bare Cu(111), reaction Ru(EtCp)2 → C14H17Ru* + H* (by C-H scission; Ru(EtCp)2 = bis(ethylcyclopentadienyl)ruthenium) at a full inhibitor layer of butyl(dimethylamino)dimethylsilane (bound by SiMe2(nBu)(NMe2) → SiC8H20N* + ½ H2; 1.3 per nm²), less one molecule per cell,, 1.48 nm² cell by r2SCAN+rVV10 (remark: not checked against measurements; an unconfirmed saddle; the inhibitors move aside, over an unknown barrier) -> transition-state energy relative to the separated reactants 0.47 eV, ΔE‡ (from the adsorbed state) 1.59 eV, ETS(inhibited) − ETS(uninhibited), each at its best site 0.52 eV
Ru (0001), bare, reaction Ru(EtCp)2 → C14H17Ru* + H* (by C-H scission; Ru(EtCp)2 = bis(ethylcyclopentadienyl)ruthenium) at a full inhibitor layer of (3-aminopropyl)triethoxysilane (bound by APTES → SiC9H22NO3* + ½ H2; 1.3 per nm²), 1.57 nm² surface unit cell by rev-vdW-DF2//r2SCAN+rVV10 (remark: not checked against measurements; the inhibitors move aside, over an unknown barrier) -> transition-state energy relative to the separated reactants 0.07 eV, ΔE‡ (from the adsorbed state) 0.90 eV, ETS(inhibited) − ETS(uninhibited), each at its best site 1.91 eV, E(adsorbed products) − E(separated reactants) -0.84 eV
aminated m-HfO2(001) with 3.8 bridging NH2/nm² and 3.8 bridging OH/nm², reaction O-H* + HfCl4 → O-HfCl3* + HCl at a full inhibitor layer of aniline (bound by aniline + NH2* → C6H6N* + NH3; 3.8 per nm²), less one molecule per cell,, 1.06 nm² surface unit cell by rev-vdW-DF2//r2SCAN+rVV10 (remark: not checked against measurements; from a constrained structure, not a true saddle; the products lie above the transition state; the slab has a lower form) -> transition-state energy relative to the separated reactants -0.55 eV, ETS(inhibited) − ETS(uninhibited), each at its best site 0.29 eV
wurtzite-type CoO(0001) surface with a bridging OH coverage of 5.7 nm⁻² (model of the native oxide of Co), reaction Ru(tmm)(CO)3 → Ru(tmm)(CO)2* + CO (Ru(tmm)(CO)3 = tricarbonyl(trimethylenemethane)ruthenium) at a full inhibitor layer of butylphosphonic acid (bound by BuPO3H2 → PC4H10O3* + H*; 2.8 per nm²), 1.40 nm² surface unit cell by r2SCAN+rVV10 (remark: not checked against measurements) -> transition-state energy relative to the separated reactants 1.81 eV, ΔE‡ (from the adsorbed state) 2.43 eV, ETS(inhibited) − ETS(uninhibited), each at its best site 1.12 eV
a-SiO2 slab with 4.1 surface OH per nm², reaction [C6H6O3P]* + Ru(tmm)(CO)3 → [C6H6O3P]Ru(tmm)(CO)2* + CO (Ru(tmm)(CO)3 = tricarbonyl(trimethylenemethane)ruthenium) at a full inhibitor layer of phenylphosphonic acid (bound by PhPO3H2 + OH* → PC6H6O3* + H2O; 3.4 per nm²), less one molecule per cell,, 1.45 nm² surface unit cell by r2SCAN+rVV10 (remark: not checked against measurements; an unconfirmed saddle; one patch of a glass that a learned potential made; the slab has a lower form) -> transition-state energy relative to the separated reactants 0.91 eV, ΔE‡ (from the adsorbed state) 1.72 eV
Mo (110), bare, reaction Si(OH)(OtBu)3 → Si(OtBu)3* + OH* (Si(OH)(OtBu)3 = tris(tert-butoxy)(hydroxy)silane) at a full inhibitor layer of butanethiol (bound by BuSH → C4H9S* + ½ H2; 5.9 per nm²), less one molecule per cell,, 1.54 nm² surface unit cell by optB88-vdW//r2SCAN+rVV10 (remark: not checked against measurements; a structure isn't fully relaxed; a surface atom is drawn up, over an unknown barrier; from a constrained structure, not a true saddle) -> transition-state energy relative to the separated reactants 6.50 eV, ΔE‡ (from the adsorbed state) 7.54 eV, ETS(inhibited) − ETS(uninhibited), each at its best site 8.21 eV
a-Al2O3 slab with 7.2 surface OH per nm², reaction O-H* + ZnEt2 → O-ZnEt* + C2H6 (ZnEt2 = diethylzinc) at a full inhibitor layer of aniline (bound by aniline + OH* → C6H6N* + H2O; 4.5 per nm²), less one molecule per cell,, 1.11 nm² surface unit cell by r2SCAN+rVV10 (remark: not checked against measurements; one patch of a glass that a learned potential made; the slab has a lower form) -> transition-state energy relative to the separated reactants 0.22 eV, ETS(inhibited) − ETS(uninhibited), each at its best site 0.92 eV, E(adsorbed products) − E(separated reactants) -1.35 eV, reaction energy from the separated reactants to the separated products -1.52 eV
bare TiN(100) slab, reaction RuO4 → RuO3* + O* at a full inhibitor layer of (dimethylamino)dimethyl(octyl)silane (bound by SiMe2(nOct)(NMe2) → SiC12H28N* + ½ H2; 1.1 per nm²), 1.78 nm² surface unit cell by optB88-vdW//r2SCAN+rVV10 (remark: not checked against measurements; from a constrained structure, not a true saddle; other bonds change too) -> transition-state energy relative to the separated reactants -7.74 eV, ETS(inhibited) − ETS(uninhibited), each at its best site -1.68 eV